{"compound": "Si", "space_group": "No. 227", "system": "Ta interstitial at the perfect screw dislocation, Burgers vector 1/2⟨110⟩, line along ⟨110⟩, core structure: glide set, reconstructed with a double period, one defect per 15.4 Å of line", "method": "DFT (r2SCAN)", "nearest-neighbor distance of Ta in bulk, q = 0 [Å]": 2.45, "Löwdin charge of Ta in the bulk, charge state 0 [e]": 0.03, "Hirshfeld moment on the Ta atom in the bulk crystal (q = 0) [Bohr magnetons]": 0.33, "bulk defect relaxation volume (q = 0) [Å^3]": 6.5}